We ran HSE06 on r2SCAN geometries on a Zn atom (bonded to 3 O; 3.82 Å from the defect) at interstitial H (charge -1; as H on metal; nearest metals Ga at 1.6 Å, In at 2.2 Å, Zn at 3.5 Å, Zn at 3.8 Å and In at 4.0 Å) in underdense amorphous InGaZnO4 of density 4.75 g/cm³ (remark: such values missed their lab check; a learned potential made the glass; usually not the lowest form at this charge) and found that its QCC C_Q for Zn-67 is 52.0 MHz.